Calculated properties

We ran r2SCAN on the (101) surface of Y3PdCu2 (P4/mmm) (9.8 Å film) and found that its density of states within about 0.2 eV of the Fermi energy is 0.873 states/eV per atom. We ran LDA on the (112̄0) facet of Mo₄GaGeC₂ (P6̄m2) (4.6 Å thick film) and found that its density of states within about 0.2 eV of the Fermi energy is 0.720 states/eV per atom. We ran r2SCAN on the (100) facet of Mg₅LaY₂ (I4/mmm) (7.9 Å thick film) and found that its density of states within about 0.2 eV of the Fermi energy is 1.035 states/eV per atom. When the (110) surface of Heusler ScPd2Sn (Fm-3m) (9.2 Å film) is calculated with r²SCAN+SOC, the density of states within about 0.2 eV of the Fermi energy is 0.611 states/eV per atom. We ran PBEsol on the (100) facet of Ag₄Cu (Cmcm) (7.9 Å thick film) (remark: doubtful) and found that its density of states within about 0.2 eV of the Fermi energy is 0.261 states/eV per atom. We ran BLYP on the (100) facet of La₂Pd₄P₃ (I4̄m2) (8.3 Å thick film) and found that its density of states within about 0.2 eV of the Fermi energy is 0.540 states/eV per atom. When the (100) facet of Sr₃Zn₂Sn₂ (Immm) (11.4 Å thick film) is calculated with r2SCAN, the density of states within about 0.2 eV of the Fermi energy is 0.639 states/eV per atom. When the (010) surface of HfZr3N2 (Amm2) (15.2 Å film) is calculated with r²SCAN+SOC, the density of states within about 0.2 eV of the Fermi energy is 0.578 states/eV per atom. When a slab model of the (001) surface of IrRh₂ (approximately 11 Å thick, with Pt on the outermost Ir sites) is calculated with rMS-RPBEl, the density of states within about 0.2 eV of the Fermi energy is 1.203 states/eV per atom. We ran r²SCAN+D3(BJ) on the (112̄0) facet of Ti₄AlSiN₂ (P6̄m2) (4.4 Å thick film) and found that its density of states within about 0.2 eV of the Fermi energy is 0.714 states/eV per atom. When a (11-20) film of BaAuGe (about 9 Å thick (on the ordered crystal's own axes)) is calculated with HSE06, the density of states within about 0.2 eV of the Fermi energy is 0.784 states/eV per atom. We ran LDA on the (110) facet of TaNiAl₂ (P4/mmm) (4.0 Å thick film) and found that its density of states within about 0.2 eV of the Fermi energy is 0.532 states/eV per atom.